First-principles data

MgZrSi2O7 in C2 | GW (G₀W₀@HSE06) | calculated smallest direct gap: 7.633 eV
CsKLaBiTe4 in P2/m | PBEsol | calculated smallest direct gap: 1.520 eV